{"compound": "Hf2 Ni1 Zr1", "space_group": "No. 123", "method": "r2SCAN", "density [g/cm³]": 11.05, "mean distance to the nearest neighbour [Å]": 2.845, "lattice constant a [Å]": 3.191, "lattice constant c [Å]": 7.480, "mean distance from the Ni site to its 8 nearest neighbours [Å]": 2.751}